Computed values

HSE06 on r²SCAN geometries run on amorphous gallium-zinc oxide (2:1 Ga:Zn), O atom (bonded to 1 Ga and 2 Zn at 1.80 to 1.97 Å), sample 7, generated by quenching, no defect introduced (remark: such values missed their lab check; a learned potential made the glass) finished: quadrupole coupling C_Q of ¹⁷O = 4.41 MHz
RPBE//rev-vdW-DF2 run on reaction Ru(chd)(CO)3* → Ru(CO)3* + chd* on Al/Ru-terminated RuAl(110), chd: 1,3-cyclohexadiene (remark: this method puts whole depositions too far uphill) finished: reaction energy (each species adsorbed separately) = -0.30 eV
r²SCAN on HSE06 geometries run on MgO (Fm-3m), Na on Mg's site next to a vacancy of Mg, charge -1, spin 1, about C2v symmetry, nucleus: O with 6 Mg at 2.09 to 2.16 Å, 2.78 Å from the atom with the most spin, mean of 2 alike finished: quadrupole coupling eQVzz/h of ¹⁷O = -1.31 MHz, net spin on the atom (in its Voronoi cell) = 0.077 electrons
r²SCAN run on monoclinic ZrO2 (No. 14), C at the O position, at the O site with 3 Zr neighbors (average distance 2.09 Å), spin moment 2 μB in the +2 charge state and 1 μB in the +1 charge state, with the +2 charge state in a metastable structure (remark: one charge is never the lowest (negative U); such barriers missed their lab check, and real ones can be far lower) finished: classical capture barrier from the configuration-coordinate curves (electron capture at charge +2) = 0.54 eV, Marcus capture barrier (electron capture at charge +2) = 0.44 eV
r²SCAN on r²SCAN+rVV10 geometries run on organosilicate glass (SiCOH) with 25% of the bridging O atoms replaced by CH2 (Si32C16O48H32 supercell), reaction Si-O + H2S → Si-SH + H-O of one molecule with one Si-O bond, for one 1.62 Å Si–O bond selected for low product energy, attacked Si coordinated by 4 O, leaving O by 2 Si, Si–O–Si angle 131° (remark: not checked against measurements; the glass is a bond-switching model) finished: energy of the molecule beside the bond before it reacts (relative to the free gas and the empty glass) = -0.14 eV
LAK on r²SCAN geometries run on amorphous indium-gallium oxide (1:2 In:Ga), Ga atom (bonded to 4 O; 3.66 Å from the defect) at an O vacancy with one H 3.4 Å away (charge +1; as H on metal; the missing O was bonded to 1 In and 3 Ga; the metals nearest to the vacant site are Ga at 1.8 Å, Ga at 2.0 Å, Ga at 2.2 Å, In at 2.7 Å and Ga at 3.3 Å) (remark: such values missed their lab check; a learned potential made the glass) finished: quadrupole coupling C_Q of ⁷¹Ga = 16.8 MHz
ωB97X-D3(BJ) run on transition state of the gas-phase protolysis Ir(acac)(CO)2 + CH3SH → Ir(CH3S)(CO)2 + Hacac, singlet path; Hacac: acetylacetone (enol), acac: acetylacetonate finished: H-O distance (forming bond) = 1.30 Å, H-O Mayer bond order (forming bond) = 0.34
HSE run on monoclinic HfO2 (No. 14), Ir at the Hf position, charge +2, spin 3/2, about C1 symmetry, nucleus: Ir with 6 O at 1.86 to 2.01 Å, part of the defect and with the most spin (remark: the ground state is unsure) finished: net spin on the atom (in its Voronoi cell) = 1.641 electrons, net s spin on the atom (in its PAW sphere) = 0.094 electrons, net p spin on the atom (in its PAW sphere) = 0.012 electrons, net d spin on the atom (in its PAW sphere) = 1.645 electrons, net f spin on the atom (in its PAW sphere) = 0.001 electrons